vanadium-doped SnO2 (space group P42/mnm) with 4.17% of the tin substituted (1.1×10²¹ dopant atoms/cm³), periodic array of neutral dopants, at the undoped r2SCAN lattice, site symmetry mmm by DFT-r2SCAN (remark: not checked against measurements) → mean bond distance between the vanadium atom and its first neighbours 1.965 Å, shortest bond length around V 1.951 Å, maximum nearest-neighbour distance of V 1.972 Å, V off-centering distance 0.00 Å, magnetic moment per impurity atom 1 μ_B, mean undoped-host bond length at the substitution site 2.064 Å